DFT results

formula	system	method	remark	isotropic part of the ¹³⁹La hyperfine tensor [MHz]	axial component T of the ¹³⁹La A-tensor (A∥ = a_iso + 2T) [MHz]
hexagonal La₂O₃	lanthanum–oxygen divacancy (V_La–V_O), charge -2, spin 1/2, on the O site with 4 La at a mean 2.39 Å, about Cs symmetry, nucleus: La with 7 O at 2.36 to 2.75 Å, 5.51 Å from the atom with the most spin	PBEsol on HSE06 geometries	the isotropic part lacks core polarization	19.0	0.38